{"formula": "As1 Ge3 P2", "sg": "C2/m, monoclinic", "xc": "DFT-PBEsol", "heat of formation [eV/atom]": 0.01}